Calculated properties

Task: estimate the HSE06 result for As_Ga near the Al2O3/As-terminated In0.5Ga0.5As(001) interface (5.4 Å from interface 2 on the In0.5Ga0.5As side, lower As-terminated In0.5Ga0.5As (001) abutting Al2O3, 4×As coordination) (remark: one site in one model; one charge is only metastable; not converged with the cell's size; this method missed its lab check).
Answer: vertical level above valence band of In0.5Ga0.5As (charge -2 to -1) 0.65 eV, relaxation energy after the vertical transition (charge -2 to -1) 0.01 eV and mass-weighted displacement ΔQ between the charge states (-1/-2) 12.3 amu^½ Å

Q: What does HSE06 give for Ga_As defect close to the pseudomorphic In0.5Ga0.5As-on-InP(001) interface (In0.5Ga0.5As side of interface 1, d = 3.8 Å, NN = 2 Ga + 2 In) (remark: one site in one model; one charge is only metastable; this method missed its lab check; includes rebonding)?
A: The vertical level above valence band of In0.5Ga0.5As (charge +1 to 0) is 0.16 eV, the relaxation energy after the vertical transition (charge +1 to 0) is 0.21 eV and the mass-weighted displacement ΔQ between the charge states (+1/0) is 5.4 amu^½ Å.